Y2Sc4Ge3O2 (I4/mmm), neutral O vacancy, 33-atom cell by DFT-r2SCAN => avg. 1NN radial relaxation around the defect (+ outward, − inward) 0.028 angstrom, largest displacement of a host atom 0.041 angstrom
Cs2FeNiC6N6 (Fm-3m, No. 225), N_C^{0} defect, supercell of 32 atoms by DFT-r2SCAN => avg. 1NN radial relaxation around the defect (+ outward, − inward) 0.015 angstrom, largest displacement of a host atom 0.218 angstrom
TaNbMo2P4 (P3m1, No. 156), V_P^{0} defect (site 7 of 8), supercell of 48 atoms by DFT-PBEsol => avg. 1NN radial relaxation around the defect (+ outward, − inward) 0.014 angstrom, largest displacement of a host atom 0.114 angstrom
Nb3Ru5Co2Ag2 (Pm, No. 6), Nb_Co^{0} defect (next to 1 Co, 4 Nb and 7 Ru), supercell of 24 atoms by DFT-PBEsol => avg. 1NN radial relaxation around the defect (+ outward, − inward) 0.075 angstrom, largest displacement of a host atom 0.214 angstrom
Mo6AgSe8 (R-3), neutral Ag-on-Se antisite (next to 1 Ag and 3 Mo), 30-atom cell by DFT-r2SCAN => avg. 1NN radial relaxation around the defect (+ outward, − inward) 0.102 angstrom, largest displacement of a host atom 1.206 angstrom
SnGe12Si (R3m, No. 160), Sn_Ge^{0} defect (site 1 of 12), supercell of 42 atoms by DFT-r2SCAN => avg. 1NN radial relaxation around the defect (+ outward, − inward) 0.138 angstrom, largest displacement of a host atom 0.150 angstrom
Rb₂KPdF₆ (I4/m, no. 87), neutral antisite K on the Rb sublattice, supercell of 30 atoms by DFT-r2SCAN => avg. 1NN radial relaxation around the defect (+ outward, − inward) -0.040 angstrom, largest displacement of a host atom 0.083 angstrom
Ga3As2Sb (P-4m2, No. 115), V_As^{0} defect (site 3 of 3), supercell of 24 atoms by DFT-r2SCAN => avg. 1NN radial relaxation around the defect (+ outward, − inward) -0.149 angstrom, largest displacement of a host atom 0.991 angstrom
Y8InSn5 (I-4, No. 82), V_Y^{0} defect (site 2 of 2), supercell of 28 atoms by DFT-r2SCAN => avg. 1NN radial relaxation around the defect (+ outward, − inward) -0.045 angstrom, largest displacement of a host atom 0.409 angstrom
ZrTiSe2Te2 (P3m1, No. 156), Te_Se^{0} defect (next to 3 Zr), supercell of 24 atoms by r2SCAN+D3(BJ) => avg. 1NN radial relaxation around the defect (+ outward, − inward) 0.062 angstrom, largest displacement of a host atom 0.070 angstrom
SnGeS2Se2 (P3m1, No. 156), Se_Ge^{0} defect, supercell of 24 atoms by r2SCAN+D3(BJ) => avg. 1NN radial relaxation around the defect (+ outward, − inward) 0.087 angstrom, largest displacement of a host atom 0.107 angstrom
MnPt2Ni5 (Pmmm, No. 47), Pt_Mn^{0} defect, supercell of 32 atoms by DFT-PBEsol => avg. 1NN radial relaxation around the defect (+ outward, − inward) 0.034 angstrom, largest displacement of a host atom 0.053 angstrom
Cd4AsSe2I (I-42m, No. 121), V_Cd^{0} defect, supercell of 32 atoms by DFT-r2SCAN => avg. 1NN radial relaxation around the defect (+ outward, − inward) -0.077 angstrom, largest displacement of a host atom 0.229 angstrom
PbCd3SeTe3 (Pmm2, No. 25), V_Pb^{0} defect, supercell of 32 atoms by DFT-HSE06 => avg. 1NN radial relaxation around the defect (+ outward, − inward) -0.535 angstrom, largest displacement of a host atom 1.147 angstrom
Sn3GeSi8 (P3m1, No. 156), V_Sn^{0} defect (next to 3 Ge and 1 Sn), supercell of 48 atoms by DFT-r2SCAN => avg. 1NN radial relaxation around the defect (+ outward, − inward) -0.528 angstrom, largest displacement of a host atom 0.568 angstrom
Y2InAlN4 (Pm, No. 6), V_Y^{0} defect (site 1 of 2), supercell of 32 atoms by DFT-PBEsol => avg. 1NN radial relaxation around the defect (+ outward, − inward) 0.007 angstrom, largest displacement of a host atom 0.259 angstrom
Ca5Bi3O12 (P-62m, No. 189), V_O^{0} defect (3-fold site), supercell of 40 atoms by DFT-r2SCAN => avg. 1NN radial relaxation around the defect (+ outward, − inward) -0.078 angstrom, largest displacement of a host atom 0.218 angstrom
Y2Rh3Si (R-3m, No. 166), Si_Rh^{0} defect, supercell of 24 atoms by DFT-r2SCAN => avg. 1NN radial relaxation around the defect (+ outward, − inward) -0.005 angstrom, largest displacement of a host atom 0.150 angstrom
Pt2Ag3 (P2/m), neutral Ag vacancy (site 3 of 3), 30-atom cell by DFT-r2SCAN => avg. 1NN radial relaxation around the defect (+ outward, − inward) -0.041 angstrom, largest displacement of a host atom 0.201 angstrom
Pb6S2SeTe3 (C2, No. 5), V_Te^{0} defect (site 1 of 3), supercell of 36 atoms by DFT-r2SCAN => avg. 1NN radial relaxation around the defect (+ outward, − inward) -0.228 angstrom, largest displacement of a host atom 0.689 angstrom
Ba3Au4 (R-3), neutral Ba vacancy, 28-atom cell by DFT-r2SCAN => avg. 1NN radial relaxation around the defect (+ outward, − inward) 0.076 angstrom, largest displacement of a host atom 0.789 angstrom
HfRh6Ga (P4/mmm, No. 123), Rh_Hf^{0} defect, supercell of 32 atoms by DFT-r2SCAN => avg. 1NN radial relaxation around the defect (+ outward, − inward) -0.059 angstrom, largest displacement of a host atom 0.068 angstrom
AgCuAl6 (Fm-3m, No. 225), V_Cu^{0} defect, supercell of 32 atoms by DFT-r2SCAN => avg. 1NN radial relaxation around the defect (+ outward, − inward) 0.008 angstrom, largest displacement of a host atom 0.010 angstrom
Ba3Ir4Ge16 (Fmmm, No. 69), V_Ge^{0} defect (site 4 of 4), supercell of 46 atoms by DFT-r2SCAN => avg. 1NN radial relaxation around the defect (+ outward, − inward) 0.035 angstrom, largest displacement of a host atom 0.119 angstrom